| Compound | Functional | Result |
|---|---|---|
| MoC/HfO2 (1.8 nm)/SiO2 (0.7 nm) gate stack with 3 N in the oxygen plane and 3 Al plus 1 Ga in the contact plane | Our DFT code (PBE) | V_T 0.678 V; log10 gate leakage -6.28 A/cm²; effective workfunction 4.88 eV; interface separation work (W_sep) 5.92 J/m2 |
| TaC electrode on a bilayer dielectric of 1.4-nm-thick HfO2 and 0.4-nm-thick SiO2 with 2 nitrogen atom(s) in the oxygen plane and 3 ruthenium atom(s) in the contact plane | drift-diffusion with the PBEsol barrier (HSE06 oxide band edges) | V_T 0.128 V; Q_ch/q 13.2 10¹²/cm² |
| high-k/metal gate stack of TiC over 1.8 nm HfO2 over 0.74 nm SiO2 with 3 N incorporated in the oxygen plane | Our DFT code (LDA) | V_T -0.148 V; Q_ch/q 13.2 10¹²/cm²; effective workfunction 4.06 eV; interface separation work (W_sep) 7.62 J/m2 |
| WC electrode on a bilayer dielectric of 2.8-nm-thick HfO2 and 0.4-nm-thick SiO2 with 1 nitrogen atom(s) in the oxygen plane and 3 palladium atom(s) in the contact plane | Our DFT code (LDA) | V_T 0.288 V; log10 gate leakage -6.66 A/cm²; Q_ch/q 6.76 10¹²/cm²; effective workfunction 4.49 eV; interface separation work (W_sep) 3.64 J/m2 |
| ZrN/HfO2/SiO2 heterostructure (t_HfO2 = 1.8 nm, t_SiO2 = 0.7 nm) whose cap, oxygen and contact planes respectively contain 2 Zr, 3 vacant site(s) and 4 vacant site(s) | VASP (PBE) | V_T 0.119 V; Q_ch/q 9.05 10¹²/cm²; effective workfunction 4.32 eV |
| TiN on 2.2 nm HfO2 and 0.7 nm SiO2, cap plane with 3 Sc, second plane with 2 O | Our DFT code (r2SCAN) | V_T -0.281 V; log10 gate leakage -2.98 A/cm²; Q_ch/q 14.9 10¹²/cm²; effective workfunction 3.93 eV |
| HfN on 2.4 nm HfO2 and 0.5 nm SiO2, cap plane with 1 Al, oxygen plane with 2 C and 1 N | VASP (PBE) | V_T 0.328 V; log10 gate leakage -5.60 A/cm²; Q_ch/q 5.96 10¹²/cm²; effective workfunction 4.53 eV |